DFT results

BaAuZn3 [I4mm, No. 107] by r²SCAN -> quadrupole coupling size (Au) 137 MHz, highest NQR line (Au) 68.7 MHz
Ba2AuZn6Al [C2/m, No. 12] by r²SCAN -> quadrupole coupling size (Au) 156 MHz, highest NQR line (Au) 86.3 MHz
PdAuGe2 [P2_1/m, No. 11] by r²SCAN -> quadrupole coupling size (Au) 98.7 MHz, highest NQR line (Au) 52.5 MHz
MgAu2(SO4)4 [Fdd2, No. 43] by r²SCAN -> quadrupole coupling size (Au) 75.1 MHz, highest NQR line (Au) 41.6 MHz